First-principles data

## Si(111), with one H on each top Si atom, reaction Si-H* + SiH2(NEt2)2 → Si-SiH2(NEt2)* + HNEt2 (ligand exchange on a hydrogen-ended surface), 1.15 nm² cell
r²SCAN+rVV10 results
zero-point correction to the activation barrier (from the adsorbed state): 0.11 eV
zero-point correction to the transition-state energy (relative to the separated reactants): 0.12 eV
zero-point correction to the adsorption energy before reaction: 0.01 eV
zero-point correction to the reaction energy (from the separated reactants to the separated products): 0.07 eV